First-principles data

crystal, space group, functional, bulk modulus B_0 [GPa]
tetragonal Sb2AlP3, I-4m2, PET-OMat-S (machine-learned potential), 53